Computed values

Ba3FeC4 (P-1)
functional: PET-OMat-S (machine-learned potential)
mean atomic volume: 21.8 Å³/atom

Ir4CuAlGa2 (Amm2)
functional: DFT-HSE06
mean atomic volume: 13.4 Å³/atom

TiMo (Pm-3m)
functional: DFT-r2SCAN
mean atomic volume: 15.7 Å³/atom

MoAl2 (Cmcm)
functional: r2SCAN+D3(BJ)
mean atomic volume: 14.8 Å³/atom

Cd6S2Se3Te (P31m)
functional: DFT-HSE06
mean atomic volume: 28.7 Å³/atom

Hf4NiSi (P4/mcc)
functional: DFT-PBEsol
mean atomic volume: 17.8 Å³/atom

GaVO4 (Cmcm)
functional: DFT-r2SCAN
mean atomic volume: 11.5 Å³/atom

Pd2Ni (I4/mmm)
functional: MEAM (force field)
mean atomic volume: 13.6 Å³/atom